At the PBEsol+DMFT level, FeCo2Ga in Fm-3m, cubic shows a largest lasting magnetic moment of any d shell in the paramagnetic regime of 2.600 μB and a largest instantaneous d-shell moment m_inst of 2.802 μB. According to PET-OMat-S+D3(BJ) (machine-learned potential), cubic perovskite cesium calcium hydride has a bulk modulus of 25 GPa.